V_O in a-InGaZnO4, EF = EC, 64 sampled sites capable of trapping electrons / HISS (remark: a learned potential made the glass; not checked against measurements) / fraction of sites for which q = 0 is the stable charge state 62 % / fraction of sites for which q = +2 is the stable charge state 38 %